Computed values

HSE06 predicts that Ru on Si's site in 3C-SiC in F-43m (3C polytype, charge +1, spin 1/2, about D2d symmetry, nucleus: Ru with 4 C at 1.96 Å, part of the defect and with the most spin) (remark: transition-metal guests' couplings missed their lab check; the orbital term is left out, and may be large) has a one third of the trace of the ¹⁰¹Ru hyperfine tensor of 46.1 MHz and a dipolar hyperfine coupling T of ruthenium-101 (A∥ = a_iso + 2T) of -29.6 MHz.

DD-PBE0 on HSE06 geometries predicts that Ru on Ga's site in wurtzite GaN in P63mc (charge -1, spin 2, about Cs symmetry, nucleus: Ru with 4 N at 2.13 to 2.16 Å, part of the defect and with the most spin) (remark: transition-metal guests' couplings missed their lab check; the ground state is unsure; the orbital term is left out, and may be large) has a one third of the trace of the ¹⁰¹Ru hyperfine tensor of 60.5 MHz and a dipolar hyperfine coupling T of ruthenium-101 (A∥ = a_iso + 2T) of -8.72 MHz.